Compound; Symmetry; System; measured; Method; Remark; Specific surface energy [J m⁻²]
CoCu; P63/mmc; (10-10) surface, 8.5 Å film; -; RPBE; doubtful: it includes the strain energy of another functional's geometry; 1.91
Cu2CdSnO4; C2/m; (010) surface plane, slab thickness = 6.5 Å; -; optB88-vdW; doubtful: it includes the strain energy of another functional's geometry; 1.03
rutile SnO2; P42/mnm; (001) surface, 8.0 Å film; -; SCAN; doubtful: it includes the strain energy of another functional's geometry; 2.27
α-Zr; P63/mmc; (10-11) surface plane, slab thickness = 4.9 Å; Zr (α (hcp), P63/mmc): mean surface energy = 1.9 J/m²; r2SCAN; doubtful: it includes the strain energy of another functional's geometry; 1.55
CaSc2ZrO6; P21/c; (010) surface plane, slab thickness = 10.3 Å; -; rigid-ion Morse (force field); -; 1.24
L10 PdNi; -; (110) surface plane, slab thickness = 7.5 Å; -; r2SCAN; doubtful: it includes the strain energy of another functional's geometry; 1.92
lautite (CuAsS); Pnma; (010) surface, 3.8 Å film; -; PBE; -; 0.30
chalcopyrite-type ZnGeP2; -; (110) surface plane, slab thickness = 5.8 Å; -; LDA; -; 1.04
chlorargyrite (AgCl); -; (001) surface plane, slab thickness = 8.4 Å; -; MACE-MPA-0 (machine-learned potential); -; 0.15
AuAg3; R-3m; (11-20) surface plane, slab thickness = 8.6 Å; -; PBEsol; -; 1.18
wurtzite CdS; P63mc; (11-20) surface plane, slab thickness = 12.6 Å; -; PET-OMat-S (machine-learned potential); -; 0.31
TiSiGe; P2/c; (001) surface, 9.0 Å film; -; SevenNet-0 (machine-learned potential); -; 0.94